{"formula": "1:1:1 Cl/H/SiH₃-terminated Si(111) surface (ε = +0.7%)", "xc": "VASP (HSE06)", "ionisation potential [eV]": 5.35, "electron affinity [eV]": 4.23}
{"formula": "rhombohedral GeNF", "sg": "R-3m, #166", "xc": "r²SCAN+rVV10", "density [g/cm³]": 4.55, "energy above competing phases [meV/atom]": 101, "cohesive energy [eV/atom]": 4.37}
{"formula": "trigonal Pr₃Al₄Si₆(10-13) surface", "sg": "P-3m1, #164", "xc": "r2SCAN", "surface energy [J/m2]": 0.79}
{"formula": "orthorhombic MgInCl₃", "sg": "Pnma, #62", "xc": "r²SCAN+rVV10", "net moment [μB/atom]": 0.00}
{"formula": "cubic La₃InB(210) surface", "sg": "Pm-3m, #221", "xc": "r²SCAN+rVV10", "surface energy [J/m2]": 0.99}
{"formula": "cubic NpAuPb", "sg": "F-43m, #216", "xc": "r2SCAN", "density [g/cm³]": 12.84, "energy above competing phases [meV/atom]": -79, "cohesive energy [eV/atom]": 4.07, "states at Fermi level [per eV per atom]": 0.06}
{"formula": "cubic LiCa(221) surface", "sg": "Pm-3m, #221", "xc": "r²SCAN+rVV10", "surface energy [J/m2]": 0.61}
{"formula": "rhombohedral MgAl₂Te₄", "sg": "R-3m, #166", "xc": "rev-vdW-DF2", "density [g/cm³]": 4.50}
{"formula": "tetragonal CoBe₂(001) surface", "sg": "I4/mmm, #139", "case": "non-spin-polarized", "xc": "PBE", "work function [eV]": 4.06}
{"formula": "orthorhombic Li₂UO₄", "sg": "Cmce, #64", "xc": "r2SCAN", "calculated least direct gap [eV]": 2.47}
{"formula": "trigonal Na₂SrMgV₂O₈", "sg": "P-3m1, #164", "xc": "r2SCAN", "electronic permittivity by r2SCAN": 3.22}
{"formula": "NaCl-type SrS", "measured": "density = 3.7 g/cm³ (NaCl type), cohesive energy = 910 kJ/mol, or 4.72 eV per atom (heats of formation)", "xc": "r2SCAN", "density [g/cm³]": 3.60, "cohesive energy [eV/atom]": 4.84}
{"formula": "half-Heusler HfCoSb(111) surface", "xc": "r²SCAN+rVV10", "semilocal ionisation energy [eV]": 4.67, "semilocal electron affinity [eV]": 3.37}
{"formula": "orthorhombic KGeCl₃", "sg": "Pna2₁, #33", "xc": "r²SCAN+rVV10", "energy of formation [eV/atom]": -1.52}
{"formula": "orthorhombic GeS", "sg": "Pnma", "measured": "band gap = 1.7 eV (orthorhombic distorted rocksalt)", "xc": "HSE06", "calculated band gap [eV]": 1.61}
{"formula": "HfRe", "sg": "Pm-3m", "case": "(210) surface", "xc": "PBE", "surface energy [J/m2]": 2.73}
{"formula": "orthorhombic CaAu₂(011) surface", "sg": "Imma, #74", "xc": "PBE", "work function [eV]": 3.83}
{"formula": "cubic Cs₂KRhF₆", "sg": "Fm-3m, #225", "xc": "r²SCAN+rVV10", "net moment [μB/atom]": 0.00}
{"formula": "V Σ5(210) with two B", "xc": "Our DFT code (PBE)", "boundary energy [J/m²]": -2.42, "segregation energy [eV per solute]": -2.25, "embrittling potency [eV per solute]": -0.433}
{"formula": "Ba3Si4H2", "sg": "R-3m", "case": "(01-18) surface", "xc": "r²SCAN+rVV10", "work function [eV]": 2.77}
{"formula": "GeS2", "sg": "P42/nmc", "measured": "GeS2 (phase not stated): band gap = 3.4 eV", "xc": "HSE06", "calculated band gap [eV]": 2.27}
{"formula": "Pt/Ir/Pt(111)", "xc": "RPBE with the computational hydrogen electrode", "overpotential of oxygen reduction [V]": 0.630, "overpotential of hydrogen evolution [V]": 0.11}
{"formula": "rhombohedral NaScSe₂", "sg": "R-3m, #166", "xc": "r²SCAN+rVV10", "volume [Å³/atom]": 22.6}
{"formula": "monoclinic LaGaBr₆", "sg": "P2, #3", "xc": "HSE06", "volume [Å³/atom]": 37.3}
{"formula": "orthorhombic Pd₂B", "sg": "Pnnm, #58", "xc": "r2SCAN", "net moment [μB/atom]": 0.00}
{"formula": "LiSrSF", "sg": "P4/nmm", "case": "(103) surface", "xc": "r2SCAN", "surface energy [J/m2]": 0.76}
{"formula": "IrPTe", "sg": "Pbca", "xc": "r2SCAN", "electronic permittivity by r2SCAN": 15.35}
{"formula": "rhombohedral SrZrF₆", "sg": "R-3m, #166", "xc": "r2SCAN", "volume [Å³/atom]": 14.2}
{"formula": "cubic V(310) surface", "sg": "Im-3m, #229", "measured": "V (Im-3m): work function = 4.44 eV (contact potential)", "xc": "r2SCAN", "work function [eV]": 3.85}
{"formula": "hexagonal Pt₅Sn", "sg": "P-62m, #189", "xc": "r2SCAN", "energy of formation [eV/atom]": -0.20}
{"formula": "PbFCl-type CaHBr", "xc": "r2SCAN", "net moment [μB/atom]": 0.00}
{"formula": "10 µm wurtzite GaN layer with a doping concentration of 1×10¹⁶ cm⁻³", "xc": "PBEsol", "energy above the binaries [meV per atom]": 0.0}